Ga4AlAs2P3 (space group Imm2) by PET-OMat-S (machine-learned potential) (remark: without LO-TO splitting) => top zone-centre optical mode 411 cm^-1
Lu3TaO7 (space group C2221) by HSE => mean atomic volume 12.8 Å^3/atom
Al1 Cd1 Sb1 Se1 (space group No. 160), -3% biaxial strain in the (0001) plane, other dimensions held by optB88-vdW => frequency of the lowest Γ-point optical mode (negative values denote imaginary frequencies) 39.02 cm^-1
Ba2 Pb1 Se4 Sr1 (space group No. 10) by DFT-LDA => bulk modulus K 49 GPa
TiTa2N (space group P4/nmm) by SCAN+rVV10 => near-Fermi-level density of states (DOS, window half-width ≈ 0.2 eV) 0.569 states/eV per atom
HgZn3S2Te2 (space group R3m) by GGA-PBEsol => C44 17.57 GPa, ν_H 0.334, longitudinal wave speed c_L in a polycrystal 3.720 km/s, transverse acoustic velocity v_T in polycrystalline form 1.859 km/s, θ_D from elastic constants 212.8 K
C (space group Fd-3m) by M08-HX => calculated E_gap 7.85 eV; vs experiment: band gap = 5.48 eV (diamond, 298 K)
Ni1 O2 Rb2 (space group No. 139) by r2SCAN50 => magnetization M 0.40 μB per atom